Computed values

(Lu, Nb) co-doped monoclinic ZrO<sub>2</sub> (P21/c) with 3.12% Lu and 3.12% Nb on the cation sites, stress-free, one quasi-random Zr30LuNbO64 cell by LDA (remark: not checked against measurements) → relative energy with respect to the ferroelectric Pca2_1 phase -38.4 meV per formula unit
tetragonal P42/nmc ZrO<sub>2</sub> with Co substituting 3.12% of the cation sites and charge-compensating vacancies on 1.56% of the O sites, stress-free, one quasi-random Zr31CoO63 cell by HSE06 on r2SCAN+rVV10 geometries (remark: the same calculation in r2SCAN+rVV10 missed its lab check) → relative energy with respect to the ferroelectric Pca2_1 phase 20.9 meV per formula unit
tetragonal (P42/nmc) HfO<sub>2</sub> co-doped with Al on 12.5% and Ce on 6.25% of the cation sites, with compensating vacancies on 3.12% of the O sites, stress-free, one quasi-random Hf26Al4Ce2O62 cell by GGA-PBEsol (remark: the same calculation in r2SCAN+rVV10 missed its lab check; the tetragonal cell is distorted, and is tetragonal only on average) → relative energy with respect to the ferroelectric Pca2_1 phase -40.0 meV per formula unit
antipolar Pbca phase of Hf<sub>0.5</sub>Zr<sub>0.5</sub>O<sub>2</sub> with 6.25% Sn substitution on the cation sublattice, stress-free, one quasi-random Hf15Zr15Sn2O64 cell by r2SCAN+rVV10 (remark: not checked against measurements) → relative energy with respect to the ferroelectric Pca2_1 phase -15.4 meV per formula unit
lanthanum- and niobium-codoped HfO<sub>2</sub>, space group Pbcn (No. 60), cation-site fractions 6.25% La and 6.25% Nb, stress-free, one quasi-random Hf28La2Nb2O64 cell by r²SCAN (remark: not checked against measurements) → relative energy with respect to the ferroelectric Pca2_1 phase 9.0 meV per formula unit
monoclinic (P21/c) Hf<sub>0.5</sub>Zr<sub>0.5</sub>O<sub>2</sub> where La and Ti occupy 6.25% and 3.12% of the cation sites and compensating vacancies occupy 1.56% of the O sites, stress-free, one quasi-random Zr15Hf14La2TiO63 cell by GGA-PBEsol (remark: not checked against measurements) → relative energy with respect to the ferroelectric Pca2_1 phase -34.0 meV per formula unit
tetragonal P42/nmc ZrO<sub>2</sub> with Fe substituting 18.8% of the cation sites and charge-compensating vacancies on 4.69% of the O sites, stress-free, one quasi-random Zr26Fe6O61 cell by LDA (remark: the same calculation in r2SCAN+rVV10 missed its lab check; the tetragonal cell is distorted, and is tetragonal only on average; an electronic state is unsure) → relative energy with respect to the ferroelectric Pca2_1 phase -46.9 meV per formula unit
monoclinic (P21/c) Hf<sub>0.5</sub>Zr<sub>0.5</sub>O<sub>2</sub> where Y and Ge occupy 12.5% and 6.25% of the cation sites and compensating vacancies occupy 3.12% of the O sites, stress-free, one quasi-random Hf13Zr13Y4Ge2O62 cell by LDA (remark: not checked against measurements) → relative energy with respect to the ferroelectric Pca2_1 phase -18.1 meV per formula unit
gadolinium and niobium co-doped tetragonal-phase Hf<sub>0.5</sub>Zr<sub>0.5</sub>O<sub>2</sub> (P42/nmc), at 12.5% and 12.5% of cation sites, respectively, stress-free, one quasi-random Hf12Zr12Gd4Nb4O64 cell by r²SCAN (remark: the same calculation in r2SCAN+rVV10 missed its lab check) → relative energy with respect to the ferroelectric Pca2_1 phase -15.7 meV per formula unit
Zr-doped t-HfO<sub>2</sub> (P42/nmc) at 25% of cation sites, with dopants filling successive neighbouring cation planes perpendicular to the polar-phase c axis, stress-free, Hf24Zr8O64 cell by HSE06 on r2SCAN+rVV10 geometries (remark: the same calculation in r2SCAN+rVV10 missed its lab check) → relative energy with respect to the ferroelectric Pca2_1 phase 66.1 meV per formula unit
m-phase ZrO<sub>2</sub> (P21/c) with a carbon content of 3.12% of all cations, stress-free, one quasi-random Zr31CO64 cell by r2SCAN+rVV10 (remark: not checked against measurements) → relative energy with respect to the ferroelectric Pca2_1 phase -35.7 meV per formula unit
monoclinic (P21/c) HfO2 with Y on 12.5% of the cation sites and compensating vacancies on 3.12% of the O sites, with the dopants filling adjacent cation planes in turn, normal to the polar phase's a axis, stress-free, Hf28Y4O62 cell by r2SCAN+rVV10 (remark: not checked against measurements) → relative energy with respect to the ferroelectric Pca2_1 phase -21.2 meV per formula unit
monoclinic (P21/c) HfO2, stress-free by r²SCAN (remark: not checked against measurements) → relative energy with respect to the ferroelectric Pca2_1 phase -61.7 meV per formula unit
monoclinic (P21/c) Hf0.5Zr0.5O2 with Sn on 18.8% of the cation sites, stress-free, one quasi-random Hf13Zr13Sn6O64 cell by HSE06 on r2SCAN+rVV10 geometries (remark: not checked against measurements) → relative energy with respect to the ferroelectric Pca2_1 phase -54.5 meV per formula unit
ZrO<sub>2</sub> in the monoclinic P21/c phase, La substituting on 12.5% of cation sites and F on 6.25% of anion sites, stress-free, one quasi-random Zr28La4O60F4 cell by r²SCAN (remark: not checked against measurements) → relative energy with respect to the ferroelectric Pca2_1 phase -26.8 meV per formula unit
Yb-doped monoclinic Hf<sub>0.5</sub>Zr<sub>0.5</sub>O<sub>2</sub> (P21/c) with Yb on 18.8% of cation sites and charge-compensating vacancies on 4.69% of O sites, stress-free, one quasi-random Hf13Zr13Yb6O61 cell by GGA-PBEsol (remark: not checked against measurements; the polar phase is strongly distorted; the monoclinic phase is strongly distorted) → relative energy with respect to the ferroelectric Pca2_1 phase -25.3 meV per formula unit